Crystal & Symmetry & System & Theory & Remark & Substitution energy E$_{sub}$ [eV] \\
\hline
ZnBe$_3$Te$_4$ & P$\bar{4}$3m & substitutional Ga impurity at the Be site, substituted fraction x = 1/12 & PET-OMat-S+D3(BJ) (machine-learned potential) & - & 0.80 \\
Pt$_3$RhCa$_2$ & R$\bar{3}$m & substitutional Au impurity at the Pt site, substituted fraction x = 1/12 & HSE06 & - & 0.83 \\
Ti2ZrMoSe8 & - & Sb substituting for Se (next to 1 Mo and 2 Ti) in a sheet, 1 in 16 & LDA & doubtful: it includes the strain energy of another functional's geometry & 1.54 \\
Ga$_4$InPt$_3$La$_2$ & C222 & substitutional Pb impurity at the Ga site (site 1 of 3), substituted fraction x = 1/12 & PET-OMAD-S (machine-learned potential) & doubtful: it relaxed to a cell whose proportions differ from the given one's by over 8% & 1.17 \\
Au$_2$YMg & P6$_3$/mmc & substitutional Li impurity at the Mg site, substituted fraction x = 1/8 & r2SCAN+SOC & - & 0.24 \\
Mg3Y3AgCuZn & P3 & Sn substituting for Zn, 1 in 6 & PBEsol & - & -1.23 \\
Al2O3 & Pbcn & Sb substituting for Al, 1 in 16 & PBEsol & - & 6.93 \\
PbSe2 & I4/mcm & P substituting for Se, 1 in 16 & PET-OMAD-S (machine-learned potential) & - & 0.80 \\